Calculated properties

At the DFT-r2SCAN level, a Zn atom (bonded to 6 O at 2.03 to 2.37 Å) in amorphous InGaZnO4 (cooled at 270 K/ps) (defect-free, quenched sample 4) (remark: such values missed their lab check; a learned potential made the glass) shows a QCC C_Q for Zn-67 of 11.6 MHz and an electric field gradient asymmetry parameter of 0.70.

At the DFT-r2SCAN level, the Σ19 (331)[1-10] symmetric tilt grain boundary in rock-salt TiC (remark: not checked against measurements) shows a γ_GB of 2.05 J m⁻² and an areal excess volume of 0.34 Å.

At the optB86b-vdW on r2SCAN geometries level, Cu migration by the vacancy mechanism in W2C (space group P-31m) (on W's site, paired with a vacancy of W, rich limits set by the pure elements or spontaneous vacancies, ignoring other compounds) (remark: the same calculation in r2SCAN missed its lab check; diffusion in real samples may be far faster) shows a Q with thermal equilibrium vacancies (W-rich limit) of 4.29 eV and a Q with thermal equilibrium vacancies (C-rich limit) of 4.21 eV.

According to RPBE, H2 on the bare tungsten (110) surface (coverage 0.88 per nm², intact) (remark: partly dissociated, with a bond stretched by over 18%; at best metastable, as a reacted form is lower in r2SCAN+rVV10) has a shortest H-W bond length between adsorbate and surface of 1.89 Å.